When a pair made of substitutional nitrogen and substitutional selenium in Si (charge 0, spin 1/2, about C3v symmetry, nucleus: Se with 3 Si at 2.42 to 2.43 Å, part of the defect, 2.42 Å from the atom with the most spin) is calculated with hybrid DFT (HSE06) (remark: the cell is far too small for this state; sensitive to the k-mesh; the isotropic part lacks core polarization; in a test radical the isotropic part was over 25% off the all-electron value), the A<sub>iso</sub>(⁷⁷Se) is 724 MHz and the anisotropic ⁷⁷Se hyperfine coupling constant b (A∥ = a + 2b) is 9.09 MHz.